First-principles data

Calculations on trigonal Cl6NaNpRb (space group P-31c) with r2SCAN+rVV10 yield an E_f of -2.2 eV atom⁻¹.
Calculations on monoclinic Cu2S2SiTe2Zn (space group C2) with r²SCAN yield a band-gap shift per unit pressure of 61.4 meV/GPa, a computed change in band gap per unit volumetric strain of -4.25 eV, a computed volume deformation potential of the minimum direct band gap of -4.25 eV and a bulk modulus of elasticity of 69.3 GPa.
With r2SCAN + SOC, we obtain for tetragonal AsNa2RbS4 (space group I-42m) an Eg (r2SCAN+SOC) of 2.38 eV.
Calculations on tetragonal Au3Mn (space group I4/mmm) with r²SCAN yield a V/N of 17 A^3/atom.
With r2SCAN+U+rVV10, we obtain for monoclinic VO(H2PO2)2·H2O (space group C2/c) an electron density-of-states effective mass of 9.7 mₑ, an electron effective density of states (Nc) at 300 K of 7.5e+20 per cm³, a splitting between the lowest CB and the next like-spin CB of 0.00 eV, an energy offset to the CBM of the other spin channel of 0.75 eV, an effective mass (holes) of 19 mₑ and an effective hole mass for density of states calculations of 11 mₑ.
With r²SCAN, we obtain for CaYS2 (space group P4/mmm) an interband contribution to ε2 at 0.5 eV of 0.46, an interband contribution to ε2 at 0.75 eV of 0.19, an interband contribution to ε2 at 1 eV of 0.12, an interband contribution to ε2 at 1.25 eV of 0.11, an interband contribution to ε2 at 1.5 eV of 0.72 and an interband contribution to ε2 at 2 eV of 0.84.
Calculations on monoclinic Al2CdO6Si (space group C2/c) with r2SCAN + SOC yield a valence-band spin splitting Δv of 0.00 meV, a spin-splitting parameter α of the valence band of 0.00 eV Å, an energy separation of the spin-split conduction bands of 0.00 meV and a SOC-induced spin-splitting parameter α (conduction band) of 0.00 eV Å.
Calculations on tetragonal BaCo2Ge2 (space group I4/mmm) with r²SCAN yield a free-carrier plasma frequency of 2.39 eV, an rms band velocity at the Fermi level of 3.91 ×10⁵ m/s, a ρ0λ product of 34.8 ×10⁻¹⁶ Ω m², a smallest principal plasma frequency of 2.01 eV, a largest intraband plasma frequency of 3.01 eV and a ρλ along the most favorable axis of 23.3 ×10⁻¹⁶ Ω m².